Crystal	Space group	Case	Method	Remark	Result
Pt2Si(100) surface	I4/mmm	thickness t = 6.0 Å	WC	-	near-Fermi-level density of states (DOS, window half-width ≈ 0.2 eV) 0.314 states/eV per atom
Pd2GeSi(100) surface	Pmn21	thickness t = 7.0 Å	DFT-r2SCAN	-	near-Fermi-level density of states (DOS, window half-width ≈ 0.2 eV) 0.338 states/eV per atom
SrMgScCd	P4mm	-	PW91	-	near-Fermi-level density of states (DOS, window half-width ≈ 0.2 eV) 0.944 states/eV per atom; mean Fermi speed 2.946 10⁵ m/s
RuIrNiSi6(100) surface	Imm2	thickness t = 3.9 Å	DFT-PBE	-	near-Fermi-level density of states (DOS, window half-width ≈ 0.2 eV) 0.427 states/eV per atom
Ru3Rh4(100) surface	C2/m	thickness t = 8.9 Å	DFT (LDA)	-	near-Fermi-level density of states (DOS, window half-width ≈ 0.2 eV) 1.402 states/eV per atom
WMo2	Fmmm	(001) surface, 6.7 Å film	PW91	-	near-Fermi-level density of states (DOS, window half-width ≈ 0.2 eV) 0.993 states/eV per atom
B2 PtAl	Pm-3m	(110) surface, 15.3 Å film	optB88-vdW	-	near-Fermi-level density of states (DOS, window half-width ≈ 0.2 eV) 0.372 states/eV per atom
FeSb2(010) surface	Pnnm	thickness t = 16.1 Å	DFT-PBE	doubtful	near-Fermi-level density of states (DOS, window half-width ≈ 0.2 eV) 0.617 states/eV per atom
In2AgSn	P4/mmm	-	PW91	-	near-Fermi-level density of states (DOS, window half-width ≈ 0.2 eV) 0.444 states/eV per atom
D03 Fe3Co(110) surface	-	thickness t = 8.0 Å	r2SCAN+rVV10	-	near-Fermi-level density of states (DOS, window half-width ≈ 0.2 eV) 0.602 states/eV per atom; spin polarization near E_F -71.46 %; max. atomic spin moment m_s 2.950 μ_B
InLiO	-	(110) film, ca. 9 Å thick, in the ordered crystal's own setting	DFT-PBEsol	-	near-Fermi-level density of states (DOS, window half-width ≈ 0.2 eV) 0.164 states/eV per atom
TaMo2S5Se	Cm	-	optB88-vdW	-	near-Fermi-level density of states (DOS, window half-width ≈ 0.2 eV) 0.316 states/eV per atom
sudburyite (PdSb)	-	(10-10) surface plane, thickness t = 14.1 Å	DFT-PBE	-	near-Fermi-level density of states (DOS, window half-width ≈ 0.2 eV) 0.527 states/eV per atom
CoNiGeSi	P21/m	-	optB88-vdW	-	near-Fermi-level density of states (DOS, window half-width ≈ 0.2 eV) 0.428 states/eV per atom
Fe2Ni3(001) surface	Immm	thickness t = 19.0 Å	DFT-PBE	-	near-Fermi-level density of states (DOS, window half-width ≈ 0.2 eV) 0.953 states/eV per atom; spin polarization near E_F -65.78 %; max. atomic spin moment m_s 2.794 μ_B
Zn2Al3	-	(010) film, thickness ≈ 14 Å, indexed as {110} in the underlying cubic cell	PBEsol+D3(BJ)	doubtful	near-Fermi-level density of states (DOS, window half-width ≈ 0.2 eV) 0.348 states/eV per atom
face-centered cubic Rh(111) surface	-	thickness t = 6.6 Å	DFT (LDA)	doubtful: the k-mesh, or the interpolation on it, may be too coarse	near-Fermi-level density of states (DOS, window half-width ≈ 0.2 eV) 1.635 states/eV per atom
hcp Al	-	-	DFT (LDA)	-	near-Fermi-level density of states (DOS, window half-width ≈ 0.2 eV) 0.411 states/eV per atom; mean Fermi speed 15.22 10⁵ m/s
Mn3Sn	P63/mmc	(0001) surface, 4.2 Å film	DFT-PBEsol	-	near-Fermi-level density of states (DOS, window half-width ≈ 0.2 eV) 1.385 states/eV per atom; spin polarization near E_F 13.38 %; max. atomic spin moment m_s 2.685 μ_B
CuO(101) surface	P42/mmc	thickness t = 10.3 Å	DFT-PBE	-	near-Fermi-level density of states (DOS, window half-width ≈ 0.2 eV) 0.617 states/eV per atom
Pt2NiTe3	C2/m	(100) surface, 8.3 Å film	DFT-PBEsol	-	near-Fermi-level density of states (DOS, window half-width ≈ 0.2 eV) 0.549 states/eV per atom
LaYSb2	R-3m	-	DFT-PBE	-	near-Fermi-level density of states (DOS, window half-width ≈ 0.2 eV) 0.150 states/eV per atom; mean Fermi speed 5.682 10⁵ m/s
Co2NiSi6	Immm	(100) surface, 3.8 Å film	DFT-r2SCAN	-	near-Fermi-level density of states (DOS, window half-width ≈ 0.2 eV) 0.489 states/eV per atom
Ga(0001) surface	R-3m	thickness t = 6.1 Å	rev-vdW-DF2	-	near-Fermi-level density of states (DOS, window half-width ≈ 0.2 eV) 0.413 states/eV per atom
3R-TaS2	-	sheet, N = 5 layers	DFT-PBE	-	near-Fermi-level density of states (DOS, window half-width ≈ 0.2 eV) 0.725 states/eV per atom
Cu2As	P4/nmm	-	PBEsol+D3(BJ)	-	near-Fermi-level density of states (DOS, window half-width ≈ 0.2 eV) 0.357 states/eV per atom
HfWC	P3m1	(11-20) surface, 6.2 Å film	DFT-r2SCAN	-	near-Fermi-level density of states (DOS, window half-width ≈ 0.2 eV) 0.587 states/eV per atom
TiN	P63/mmc	(10-10) surface, 7.6 Å film	DFT-PBEsol	-	near-Fermi-level density of states (DOS, window half-width ≈ 0.2 eV) 0.396 states/eV per atom
BaPb(010) surface	Cmcm	thickness t = 19.4 Å	PW91	-	near-Fermi-level density of states (DOS, window half-width ≈ 0.2 eV) 0.395 states/eV per atom
TiAl4	Immm	-	DFT-PBE	-	near-Fermi-level density of states (DOS, window half-width ≈ 0.2 eV) 0.679 states/eV per atom
B2 NiAl(110) surface	-	thickness t = 10.1 Å	WC	-	near-Fermi-level density of states (DOS, window half-width ≈ 0.2 eV) 0.486 states/eV per atom
MnP-type PtGe	Pnma	-	DFT (LDA)	-	near-Fermi-level density of states (DOS, window half-width ≈ 0.2 eV) 0.253 states/eV per atom